{"compound": "KAu(SO4)2", "space_group": "C2/c", "method": "r²SCAN", "frequency of the highest polar LO mode [cm-1]": 1349}
{"compound": "cryolite-type CrNa₃F₆", "method": "r2SCAN+U and HSE06", "frequency of the highest polar LO mode [cm-1]": 621}